| Formula | Case | Theory | Remark | Result |
|---|---|---|---|---|
| gaseous BHCl2 | name: dichloroborane | ωB97X-D3(BJ) | - | zero-point vibrational energy (ZPVE) 0.409 eV |
| bare TiN(100) surface | C atom (bonded to 3 C and Ru; one of 2 alike) of intact adsorbed tricarbonyl(2,3-dimethylbutadiene)ruthenium, coverage 0.86 per nm² | RPBE ΔSCF on r2SCAN+rVV10 geometries | not checked against measurements; a charge-transfer final state, so the main line may lie higher | core-level C 1s binding-energy shift (relative to C bonded to 3 C and Ru in gaseous Ru(dmbd)(CO)3, after adding the adsorbate-free surface's work function) -2.89 eV |